DFT results

At the r²SCAN+rVV10 level, Zn₂SSe in Pm, monoclinic shows a calculated widest gap near the Fermi level of 2.115 eV and a calculated gap between filled and empty levels of 2.115 eV.

At the GGA-PBEsol level, LaZrNi₄Ga₂ in P6̄m2, hexagonal shows a density of states within about 0.4 eV of the Fermi level of 0.694 states/eV per atom, a shear modulus (Hill average) of 38.97 GPa, a Young's modulus (Hill average) of 105.3 GPa, an elastic constant C11 of 201.5 GPa, an elastic constant C12 of 113.0 GPa and an elastic constant C13 of 78.19 GPa.

According to HISS, the LaO₂(010) surface in Amm2, orthorhombic (3.7 Å thick layer) has a calculated smallest direct gap of 4.440 eV.

According to PET-OMat-S (machine-learned potential), CaMnRhP₂ in I4̄m2, tetragonal has a bulk modulus of 85 GPa.